Within TM, purple gold (Al2Au) (+1% uniaxial strain along [110]) is found to have a DOS within ~0.2 eV of EF of 0.303 states/eV per atom, a Fermi-surface average of vF of 10.82 10⁵ m/s, an elastic strain energy of 0.432 meV atom⁻¹ and a stress along the uniaxial loading direction (positive for tension) of 0.882 GPa.

Within GGA-PBEsol, Hg3Cd2S3Se2 in R-3m is found to have a DOS within ~0.2 eV of EF of 0.361 states/eV per atom.

epsilon-Ni3N (+1% uniaxial strain along [1-100]) was studied in optB88-vdW, where its DOS within ~0.2 eV of EF equals 0.604 states/eV per atom.

Within LDA, CoFeSc4 in P4/mmm is found to have a DOS within ~0.2 eV of EF of 0.891 states/eV per atom and a highest spin moment of any atom of 0.001 μB.

GaAlCo4La4 in C2 (on the lattice of La4Ru4AlGa) was studied in GGA-PBEsol, where its DOS within ~0.2 eV of EF equals 0.908 states/eV per atom.

Within vdW-DF3-opt1, Ca3MgZn2N2Bi2 in Pm is found to have a DOS within ~0.2 eV of EF of 0.109 states/eV per atom.

Within r²SCAN, In2Ti3 in R-3m is found to have a DOS within ~0.2 eV of EF of 0.687 states/eV per atom, a spin polarization near the Fermi level of -30.11 % and a highest spin moment of any atom of 0.934 μB.

Within HSE06, Al3Co3MoTa in Pmm2 is found to have a DOS within ~0.2 eV of EF of 0.280 states/eV per atom, a spin polarization near the Fermi level of 32.45 % and a highest spin moment of any atom of 2.084 μB.

Pt3ReY2Si4 in P-4m2 was studied in GGA-PBEsol, where its DOS within ~0.2 eV of EF equals 0.371 states/eV per atom, its Voigt–Reuss–Hill shear modulus equals 69.21 GPa, its Hill-averaged Young's modulus equals 183.7 GPa, its C11 equals 276.4 GPa, its C12 equals 118.2 GPa and its C13 equals 136.4 GPa.

Al5N3PAs in Imm2 (+0.5% biaxial strain in the (010) plane) was studied in GGA-PBEsol, where its DOS within ~0.2 eV of EF equals 0.051 states/eV per atom.

Within r²SCAN, BaAg2ZnSb in Imm2 is found to have a DOS within ~0.2 eV of EF of 0.287 states/eV per atom.

Within N12, SnZr2P in P63/mmc is found to have a DOS within ~0.2 eV of EF of 0.616 states/eV per atom.

Mo5Sc in C2/m was studied in r²SCAN, where its DOS within ~0.2 eV of EF equals 0.654 states/eV per atom, its Voigt–Reuss–Hill shear modulus equals 93.28 GPa, its Hill-averaged Young's modulus equals 243.6 GPa, its VRH Poisson's ratio equals 0.306, its polycrystalline longitudinal sound velocity equals 6.105 km/s and its polycrystalline shear wave velocity equals 3.230 km/s.

Within rSCAN, PdTe in P63mc is found to have a DOS within ~0.2 eV of EF of 0.823 states/eV per atom and an energy per atom referenced to the P63/mmc structure of 204.2 meV atom⁻¹.

In3Sc4Se in Cmmm was studied in HSE06, where its DOS within ~0.2 eV of EF equals 0.524 states/eV per atom.

Within r²SCAN, Bi2SnZr6 in P-62m is found to have a DOS within ~0.2 eV of EF of 0.367 states/eV per atom, a Voigt–Reuss–Hill shear modulus of 44.45 GPa, a Hill-averaged Young's modulus of 117.3 GPa, a C11 of 171.8 GPa, a C12 of 94.03 GPa and a C13 of 73.90 GPa.

Within optB88-vdW, Co2CrSe4 in C2/m is found to have a DOS within ~0.2 eV of EF of 0.505 states/eV per atom, a spin polarization near the Fermi level of 16.08 % and a highest spin moment of any atom of 3.003 μB.

Ta4Au3Co in P-3m1 was studied in LDA, where its DOS within ~0.2 eV of EF equals 0.736 states/eV per atom.

NbO in P4/nmm was studied in OFR2, where its DOS within ~0.2 eV of EF equals 0.716 states/eV per atom and its Fermi-surface average of vF equals 3.377 10⁵ m/s.

Within r²SCAN+D3(BJ), RuCl2F6 in R-3 (remark: doubtful: the average over energy may be far from the value at the Fermi level itself, and can even change the other way) is found to have a DOS within ~0.2 eV of EF of 0.633 states/eV per atom.

Within LDA, CoLaGe in P4/nmm (-1.5% biaxial strain in the (001) plane) is found to have a DOS within ~0.2 eV of EF of 0.582 states/eV per atom, a spin polarization near the Fermi level of 35.21 % and a highest spin moment of any atom of 0.377 μB.

PdIr5 in Cmmm was studied in r²SCAN, where its DOS within ~0.2 eV of EF equals 1.070 states/eV per atom.

Within vdW-DF-cx, MnIr2Ga4 in R-3m is found to have a DOS within ~0.2 eV of EF of 0.322 states/eV per atom, a spin polarization near the Fermi level of -17.57 % and a highest spin moment of any atom of 3.164 μB.

V3Se2Te4 in P3m1 (spins ferromagnetic) was studied in r²SCAN+D3(BJ), where its DOS within ~0.2 eV of EF equals 0.213 states/eV per atom, its spin polarization near the Fermi level equals 41.31 % and its highest spin moment of any atom equals 1.309 μB.

CoMo4Ti5 in P4/mmm was studied in r²SCAN+rVV10, where its DOS within ~0.2 eV of EF equals 1.258 states/eV per atom, its spin polarization near the Fermi level equals -0.44 % and its highest spin moment of any atom equals 1.257 μB.

Within r²SCAN, Ni2ZnLu2 in Immm (-1.5% uniaxial strain along [100]) is found to have a DOS within ~0.2 eV of EF of 0.575 states/eV per atom, an elastic strain energy of 1.452 meV atom⁻¹ and a stress along the uniaxial loading direction (positive for tension) of -1.686 GPa.

Mn3Ni5 in Cmmm (+1% uniaxial strain along [010]) was studied in GGA-PBEsol, where its DOS within ~0.2 eV of EF equals 0.831 states/eV per atom, its spin polarization near the Fermi level equals 17.51 %, its highest spin moment of any atom equals 3.299 μB, its elastic strain energy equals 0.323 meV atom⁻¹ and its stress along the uniaxial loading direction (positive for tension) equals 1.151 GPa.

Within PBEsol+SOC, V2ZrSeS5 in Cm is found to have a DOS within ~0.2 eV of EF of 0.504 states/eV per atom, a highest spin moment of any atom of 1.025 μB and a magnitude of the largest atomic orbital magnetic moment of 0.022 μB.

Within r²SCAN+rVV10, Al2CuAg2 in I4mm is found to have a DOS within ~0.2 eV of EF of 0.285 states/eV per atom.

CoPtSr2Si2 in P-4m2 was studied in HSE06, where its DOS within ~0.2 eV of EF equals 0.253 states/eV per atom.

GaCu2CoSc4 in R-3m (+1.2% biaxial strain in the (10-10) plane) was studied in GGA-PBEsol, where its DOS within ~0.2 eV of EF equals 0.624 states/eV per atom, its elastic strain energy equals 2.518 meV atom⁻¹ and its ⟨σ∥⟩ (tension positive) equals 2.009 GPa.

Within HSE06, Ni5S in C2/m (remark: doubtful: a missing or small moment may come from starting with too little spin, or none) is found to have a DOS within ~0.2 eV of EF of 0.506 states/eV per atom.